Simulation summary

crystal  functional  remark  result
Mo3B2(100) on a ThS2(100) substrate  r2SCAN+rVV10  this method failed a lab check: work of separation  work of separation per unit area 2.18 J/m2
orthorhombic BaTiO3(100) on an AlAs(100) substrate, lattice match 2  r2SCAN+rVV10  -  work of separation per unit area 1.77 J/m2; minimum interfacial distance 1.75 Å; interface dipole (ID) -0.655 eV
Pa-3 RuSe2(100) on Cmcm SnSe(010)  r2SCAN+rVV10  -  work of separation per unit area 0.700 J/m2; minimum interfacial distance 2.80 Å; interface dipole (ID) 0.638 eV
AlInN2(100) [wurtzite (11-20)] on a CdF2(110) substrate  r2SCAN+rVV10  -  work of separation per unit area 2.05 J/m2; minimum interfacial distance 1.74 Å; interface dipole (ID) 1.58 eV
ZnSnF6(01-12) on a ZnO(11-20) substrate  r2SCAN+rVV10  -  work of separation per unit area 1.33 J/m2; minimum interfacial distance 2.02 Å; interface dipole (ID) 2.34 eV
MnF2(110) on an InGaSb2(100) [zincblende (110)] substrate  r2SCAN+rVV10  -  work of separation per unit area 0.434 J/m2; minimum interfacial distance 2.00 Å; interface dipole (ID) 0.842 eV
AlF3(01-12) on a CuBS2(101) substrate  r2SCAN+rVV10  -  work of separation per unit area 0.503 J/m2; minimum interfacial distance 2.09 Å; interface dipole (ID) 0.923 eV
CoSn(10-10) on a Mg(10-10) substrate  r2SCAN+rVV10  -  work of separation per unit area 2.22 J/m2; minimum interfacial distance 2.56 Å; contact potential difference (CPD) 0.733 eV
BeS(111)B on a trigonal La2O3(0001) substrate, lattice match 2  r2SCAN+rVV10  -  work of separation per unit area 1.40 J/m2; minimum interfacial distance 1.48 Å; interface dipole (ID) 1.15 eV
Fd-3m Si(100) on P4/nmm BiOBr(001)  r2SCAN+rVV10  -  work of separation per unit area 0.278 J/m2; minimum interfacial distance 2.87 Å; interface dipole (ID) 0.693 eV
Rb2HgO2(001) on a cubic SrZrO3(100) substrate  r2SCAN+rVV10  -  work of separation per unit area 1.75 J/m2; minimum interfacial distance 2.24 Å; interface dipole (ID) -3.11 eV
P-3m1 AgScSe2(10-10) on R-3m Bi2Te3(0001)  r2SCAN+rVV10  -  work of separation per unit area 0.298 J/m2; minimum interfacial distance 3.02 Å; interface dipole (ID) 0.532 eV
KMnF3(100) on a GaAs(100) substrate  r2SCAN+rVV10  -  work of separation per unit area 0.828 J/m2; minimum interfacial distance 1.99 Å; interface dipole (ID) -0.468 eV
Ti(0001) on a NbAs2(10-1) substrate  r2SCAN+rVV10  -  work of separation per unit area 3.87 J/m2; minimum interfacial distance 2.50 Å; contact potential difference (CPD) -0.404 eV
LaGa2(10-12) on a cubic SrZrO3(100) substrate, lattice match 2  r2SCAN+rVV10  this method failed a lab check: work of separation  work of separation per unit area 1.94 J/m2
TiN(100) on a GaO2H(100) substrate  r2SCAN+rVV10  this method failed a lab check: work of separation  work of separation per unit area 0.958 J/m2
VRh3(110) on a Sb2S3(101) substrate, lattice match 2  r2SCAN+rVV10  this method failed a lab check: work of separation  work of separation per unit area 3.05 J/m2
Al5C3N(0001) on a SnSe(010) (Cmcm) substrate  r2SCAN+rVV10  -  work of separation per unit area 0.582 J/m2; minimum interfacial distance 2.92 Å; interface dipole (ID) 0.0639 eV
Sb2TeSe2(0001) on a GaAs(111)B substrate  r2SCAN+rVV10  -  work of separation per unit area 0.337 J/m2; minimum interfacial distance 2.67 Å
BaAg2(011) on an InP(110) substrate  r2SCAN+rVV10  this method failed a lab check: work of separation  work of separation per unit area 1.12 J/m2
AgScO2(0001) on a hexagonal BN(0001) substrate  r2SCAN+rVV10  -  work of separation per unit area 0.593 J/m2; minimum interfacial distance 2.45 Å; interface dipole (ID) 0.624 eV
SrTiO3(100) on a LiZnP(110) substrate, lattice match 2  r2SCAN+rVV10  -  work of separation per unit area 1.09 J/m2; minimum interfacial distance 1.98 Å; interface dipole (ID) -0.0947 eV
Mo(100) on a BaSnF6(10-10) substrate  r2SCAN+rVV10  this method failed a lab check: work of separation  work of separation per unit area 1.63 J/m2
PbI2(0001) [4H polytype] on a RbLaSe2(0001) substrate  r2SCAN+rVV10  -  work of separation per unit area 0.173 J/m2; minimum interfacial distance 3.81 Å; interface dipole (ID) 1.13 eV
Pbam Ru5Si3(010) on Fm-3m Au(111)  r2SCAN+rVV10  -  work of separation per unit area 2.80 J/m2; minimum interfacial distance 2.48 Å; contact potential difference (CPD) -0.659 eV
InSe(0001) (P63/mmc) on a MgF2(101) substrate  r2SCAN+rVV10  -  work of separation per unit area 0.220 J/m2; minimum interfacial distance 2.97 Å; interface dipole (ID) -0.326 eV
TaO2(100) on a ScAlO3(100) substrate  r2SCAN+rVV10  this method failed a lab check: work of separation  work of separation per unit area 2.06 J/m2
HoTe(100) on a NiSb2(101) substrate  r2SCAN+rVV10  -  work of separation per unit area 1.07 J/m2; minimum interfacial distance 2.71 Å; contact potential difference (CPD) -1.34 eV
MgPd(111) on a Cu(111) substrate  r2SCAN+rVV10  -  work of separation per unit area 2.86 J/m2; minimum interfacial distance 2.52 Å; contact potential difference (CPD) -0.477 eV
HfRu(110) on an YVO4(100) substrate  r2SCAN+rVV10  this method failed a lab check: work of separation  work of separation per unit area 1.70 J/m2
C2/c Nb2O5(001) on Fmmm Cs2P3(001)  r2SCAN+rVV10  -  work of separation per unit area 0.393 J/m2; minimum interfacial distance 2.83 Å; interface dipole (ID) 3.81 eV
Pm-3m YB6(110) on Pm-3m LaMg(110), fit 3  r2SCAN+rVV10  -  work of separation per unit area 3.83 J/m2; minimum interfacial distance 2.30 Å; contact potential difference (CPD) 2.13 eV